Formula & Space group & Method & Result \\
\hline
Ag$_2$PbCuBr$_6$ & P1 & r2SCAN+U+rVV10 & resistivity–mean free path product along the worst axis 313 ×10⁻¹⁶ Ω m²; current spin polarization -69 % \\
IrAuSn$_2$ & P$\bar{3}$m1 & DFT-r2SCAN & C11 163 GPa; C12 109 GPa; C13 74.1 GPa; C33 275 GPa; C44 41.5 GPa; C14 6.6 GPa \\